DFT results

[TASK] scandium indium aluminum nitride Sc2In3AlN6 (P31m, No. 157), Si-on-N substitution (Si_{N}) (next to 3 In and 1 Sc), 1 out of 18: total spin magnetic moment of the cell = 1 Bohr magnetons, maximum local spin moment = 0.188 Bohr magnetons
[DFT-r2SCAN] tantalum molybdenum carbide Ta5MoC5 (P1, No. 1): calculated energy band gap = 0.00 eV
[DFT (LDA)] NiCuAl2 (Fm-3m) (remark: doubtful: it includes the strain energy of another functional's geometry): formation enthalpy = -0.47 eV atom⁻¹
[DFT (LDA)] Ca-Sc-Zn-Ga compound CaScZnGa (F-43m, No. 216), (110) surface plane, film thickness 7.3 Å (remark: doubtful: it includes the strain energy of another functional's geometry): surface energy σ = 1.23 J/m^2
[DFT-PBEsol] niobium vanadium carbide NbV2C (Cmcm, No. 63): DOS near EF (about ±0.2 eV) = 0.517 states/eV per atom, VRH shear modulus G = 153.3 GPa, Young's modulus (Voigt–Reuss–Hill average) = 384.8 GPa, ν (Hill average) = 0.255, longitudinal wave velocity of the polycrystalline aggregate = 7.934 km s⁻¹, speed of sound (shear waves, polycrystal) = 4.550 km s⁻¹
[DSH] rubidium thallium fluoride Rb4TlF5 (I4, No. 79), neutral vacancy on the F sublattice (V_{F}) (6-fold site), cell size N_atoms = 40: calculated widest DOS gap near the Fermi level EF = 4.194 eV, calculated energy gap between occupied and unoccupied states = 3.092 eV, total spin magnetic moment of the cell = 1 Bohr magnetons, maximum local spin moment = 0.100 Bohr magnetons
[DFT-PBEsol] strontium tin sulfide SrSnS3 (R-3, No. 148), (11-20) surface plane, film thickness 10.2 Å: VBM depth below vacuum = 5.86 eV
[BEEF-vdW] scandium gallium aluminum nitride Sc3GaAl2N6 (P3m1, No. 156), P-on-N substitution (P_{N}) (site 6 of 6), 1 out of 18 (remark: doubtful: it includes the strain energy of another functional's geometry): substitution energy E_sub = 1.38 eV
[SevenNet-0 (machine-learned potential)] magnesium zinc nickel oxide Mg4ZnNi3O8 (P-6m2, No. 187): θD^el = 435.2 K
[rev-vdW-DF2] ordered PtS0.5Se1.5 (P3m1, No. 156), neutral interstitial H (H_{i}), 24-atom supercell, referenced to the pure elements: E_form = 0.66 eV
[SevenNet-l3i5 (machine-learned potential)] Na2TeF6 (P312, No. 149): bulk modulus B = 26 GPa
[DFT-r2SCAN] scandium nickel phosphide ScNi2P2 (I4/mmm, No. 139), (100) surface plane, film thickness 5.6 Å: surface energy σ = 1.67 J/m^2